First-principles data

Q: What does r2SCAN give for neutral V$_{\mathrm{Si}}$ (site 1 of 2) in ordered Sn$_{0.2}$Ge$_{0.6}$Si$_{0.2}$ (Imm2, orthorhombic) (supercell size: 30 atoms)?
A: The avg. 1NN radial relaxation around the defect (+ outward, − inward) is -0.094 Å and the largest displacement magnitude among host-lattice atoms is 0.206 Å.

Q: What does r2SCAN give for neutral V$_{\mathrm{O}}$ (site 4 of 4) in InCu$_3$Ga$_4$O$_8$ (Pmm2, orthorhombic) (supercell size: 32 atoms)?
A: The avg. 1NN radial relaxation around the defect (+ outward, − inward) is 0.047 Å and the largest displacement magnitude among host-lattice atoms is 0.173 Å.

Q: What does r2SCAN give for neutral V$_{\mathrm{Zn}}$ (11-fold site) in Sr$_2$Ca$_2$Zn$_3$ (R$\bar{3}$m, rhombohedral) (supercell size: 28 atoms)?
A: The avg. 1NN radial relaxation around the defect (+ outward, − inward) is 0.025 Å and the largest displacement magnitude among host-lattice atoms is 0.126 Å.

Task: estimate the r2SCAN result for neutral P$_{\mathrm{As}}$ in ordered TaAs$_{0.4}$P$_{0.6}$ (P$\bar{6}$m2, hexagonal) (supercell size: 30 atoms).
Answer: avg. 1NN radial relaxation around the defect (+ outward, − inward) -0.047 Å and largest displacement magnitude among host-lattice atoms 0.047 Å